Simulation summary

r²SCAN run on Rb2Li5B7O14 in Ama2, No. 40 finished: magnetic moment per atom = 0.00 μB per atom